compound  space group  case  method  result
CrWNi10 intermetallic  No. 8  -  DFT-PBEsol  density of states within about 0.4 eV of the Fermi level 1.448 states/eV per atom; spin polarisation near the Fermi level -6.19 %; largest spin moment on one atom 0.687 μB
Pt9LiAg2 intermetallic  No. 164  under biaxial strain of +1.6% in the (0001) plane  DFT-r2SCAN  density of states within about 0.4 eV of the Fermi level 0.755 states/eV per atom; energy relative to the unstrained cell 7.397 meV/atom; mean in-plane stress, positive in tension 4.801 GPa
Y2Ni8SiGe  No. 71  under biaxial strain of -1% in the (001) plane  DFT-PBEsol  density of states within about 0.4 eV of the Fermi level 0.645 states/eV per atom; energy relative to the unstrained cell 2.597 meV/atom; mean in-plane stress, positive in tension -3.195 GPa
chromium platinum nitride Cr3PtN  No. 115  -  OFR2  density of states within about 0.4 eV of the Fermi level 0.861 states/eV per atom; largest spin moment on one atom 2.421 μB
Ta3ReS6Se2  No. 44  under biaxial strain of +1.5% in the (010) plane  mTASK  density of states within about 0.4 eV of the Fermi level 0.328 states/eV per atom
yttrium titanium nitride Y5Ti3N8  No. 166  -  HISS  density of states within about 0.4 eV of the Fermi level 0.213 states/eV per atom
Nb3Ru6AlNi2  Immm  -  DFT-PBEsol  density of states within about 0.4 eV of the Fermi level 1.081 states/eV per atom
Si2CGe  No. 8  under biaxial strain of +0.75% in the (001) plane  DFT-PBEsol  density of states within about 0.4 eV of the Fermi level 0.144 states/eV per atom; energy relative to the unstrained cell 1.025 meV/atom; mean in-plane stress, positive in tension 1.553 GPa
FeSn4 intermetallic  No. 124  -  PBEsol+SOC  density of states within about 0.4 eV of the Fermi level 0.552 states/eV per atom
NbW3SSe7  P3m1  at 4.5 GPa  GFN1-xTB (tight binding)  density of states within about 0.4 eV of the Fermi level 0.341 states/eV per atom
Pd6NiAu intermetallic  No. 123  spin-restricted  DFT-r2SCAN  density of states within about 0.4 eV of the Fermi level 1.710 states/eV per atom
titanium chromium aluminum carbide TiCr2AlC2  No. 194  pressure: 20 GPa  DFT (LDA)  density of states within about 0.4 eV of the Fermi level 0.649 states/eV per atom; largest spin moment on one atom 0.000 μB
InYS2  Cmme  -  DFT-PBEsol  density of states within about 0.4 eV of the Fermi level 0.207 states/eV per atom
titanium molybdenum aluminum carbide TiMo2AlC2  No. 194  -  DFT (LDA)  density of states within about 0.4 eV of the Fermi level 0.430 states/eV per atom
Nb3CrC2N2  No. 156  ferromagnetic (0001) planes stacked antiferromagnetically  v2-sregTM  density of states within about 0.4 eV of the Fermi level 0.422 states/eV per atom; largest spin moment on one atom 1.813 μB
MnNi2In3 intermetallic  No. 123  pressure: 4.5 GPa  DFT-PBEsol  density of states within about 0.4 eV of the Fermi level 0.532 states/eV per atom; largest spin moment on one atom 3.067 μB
iridium germanide IrGe4  No. 152  -  HISS  density of states within about 0.4 eV of the Fermi level 0.135 states/eV per atom
tantalum niobium carbide TaNb3C4  No. 11  pressure: 3 GPa  DFT-PBEsol  density of states within about 0.4 eV of the Fermi level 0.348 states/eV per atom
iron silicide FeSi5  No. 140  -  DFT (LDA)  density of states within about 0.4 eV of the Fermi level 0.495 states/eV per atom
titanium niobium chromium nitride Ti2Nb3CrN6  No. 156  fixed Hf2Nb3CrN6 cell  DFT-HSE06  density of states within about 0.4 eV of the Fermi level 0.331 states/eV per atom; spin polarisation near the Fermi level -2.84 %; largest spin moment on one atom 2.543 μB
tungsten titanium molybdenum sulfide WTiMo2S8  No. 44  -  DFT (LDA)  density of states within about 0.4 eV of the Fermi level 0.296 states/eV per atom
Fe6Cu3PdNi2 intermetallic  No. 123  -  HSE12s  density of states within about 0.4 eV of the Fermi level 0.379 states/eV per atom; spin polarisation near the Fermi level -45.24 %; largest spin moment on one atom 3.412 μB
PuAl3 intermetallic  No. 221  under biaxial strain of +4.5% in the (001) plane  r2SCAN+SOC  density of states within about 0.4 eV of the Fermi level 0.966 states/eV per atom; largest spin moment on one atom 4.983 μB; largest orbital moment on one atom, in size 1.526 μB
Mn3NP  Cmcm  no spin  DFT-HSE06  density of states within about 0.4 eV of the Fermi level 0.488 states/eV per atom; energy relative to the ferromagnetic start 1804 meV per Mn atom